Compound; Symmetry; Case; Theory; Specific surface energy [J/m²]
antiperovskite Co3CuN(111); -; -; DFT (r2SCAN); 1.99
tungsten boride WB2; R-3m; (01-12) facet; DFT (r2SCAN); 2.86